r2SCAN+U+rVV10 gives the (10-11) surface of CdCl2-type NiI2 (R-3m) (ending in I over Ni) an occupied surface-state level above the bulk VBM of 0.34 eV and a mean of the two principal surface stresses (tension positive) of 0.5 N/m.